## orthorhombic barium lead lutetium oxide (BaPbLu₄O₈) (space group Amm2, #38), (001) plane strained biaxially by -3%
DFT-HSE06 results
calculated bandgap: 3.91 eV

## monoclinic ordered Sc₂Se₁.₅S₀.₅Te (space group C2, #5), (010) plane strained biaxially by -2%
HSE03+SOC results
calculated bandgap: 1.03 eV

## Sc3GaO (space group Pm-3m)
MS2 results
calculated bandgap: 0.00 eV

## CoPt7 (space group I4/mmm)
optB86b-vdW results
calculated bandgap: 0.00 eV

## cubic Ca₂AlAsO₆ (space group Fm3̄m, #225)
LDA (VWN) results
calculated bandgap: 2.10 eV

## tetragonal ordered In₀.₅Ga₀.₅Sb (space group P4̄m2, #115)
DFT-HSE06 results
calculated bandgap: 0.35 eV
experimental value: In0.5Ga0.5Sb (alloy, F-43m): band gap 0.43 eV

## tetragonal copper arsenide (Cu₄As) (space group I4/m, #87), +1.2% [110] uniaxial strain
DFT-HSE06 results
calculated bandgap: 0.00 eV

## trigonal gallium aluminum phosphide (GaAl₂P₃) (space group P3m1, #156), at a pressure of 1.5 GPa
GLLB-SC results
calculated bandgap: 2.63 eV

## In5P4Sb (space group Imm2), -3.6% biaxial strain in the (100) plane
DFT-HSE06 results
calculated bandgap: 1.05 eV

## α-SrSiO₃ (space group C2/c, #15), (001) plane strained biaxially by +3.6%
DD-r2SCANH results
calculated bandgap: 8.37 eV

## rhombohedral rubidium zirconium chloride (Rb₂ZrCl₆) (space group R3̄, #148), (112̄0) plane strained biaxially by +3.6%
r2SCAN+D3(BJ) results
remark: doubtful: the cells may differ in a second way, such as a distortion that only some of them made, so their differences needn't come from the stated change
calculated bandgap: 4.00 eV

## tetragonal ordered Mg₀.₅Cd₀.₅GeP₂ (space group I4̄, #82)
DFT-r2SCAN results
calculated bandgap: 1.77 eV

## SrSnO3 (space group Imma), +0.75% shear strain between [010] and [100]
DD-RSH-CAM results
calculated bandgap: 4.92 eV
experimental value: unstrained SrSnO3 (orthorhombic perovskite, Pnma): band gap 4.27 eV (indirect)

## cubic rubidium thallium rhodium fluoride (Rb₂TlRhF₆) (space group Fm3̄m, #225)
GLLB-SC results
calculated bandgap: 3.98 eV

## hexagonal cadmium manganese sulfide (Cd₂MnS₃) (space group P6₃mc, #186), at the lattice parameters of Cd₂ZnS₃
DFT (LDA) results
calculated bandgap: 0.15 eV

## tetragonal Y-Ag-In compound Y₃Ag₂In (space group P4/mmm, #123)
DFT-r2SCAN results
calculated bandgap: 0.00 eV

## In2Se2S (space group Cm)
RS-DDH results
calculated bandgap: 1.65 eV

## monoclinic ordered Sn₀.₅Ge₀.₅S₀.₂₅Te₀.₇₅ (space group Pm, #6)
PBE0 results
calculated bandgap: 1.25 eV

## monoclinic ordered In₀.₇₅Ga₀.₂₅Se₀.₂₅S₀.₇₅ (space group Pm, #6), (001) plane strained biaxially by -1%
DFT-HSE06 results
calculated bandgap: 2.54 eV

## Ga2AlP2Sb (space group I-4m2), at 3 GPa
HSEsol results
calculated bandgap: 1.27 eV

## VMoP2 (space group P-3m1)
DFT-PBEsol results
calculated bandgap: 0.00 eV

## cubic strontium gold phosphide (Sr₂AuP) (space group Fm3̄m, #225)
DFT-HSE06 results
calculated bandgap: 0.92 eV

## trigonal Y₂O₂Se (space group P3̄m1, #164), (0001) plane strained biaxially by +2.4%
DFT-HSE06 results
calculated bandgap: 3.40 eV

## antiperovskite Ca3SnO (space group Pm-3m)
r2SCAN0 results
calculated bandgap: 1.14 eV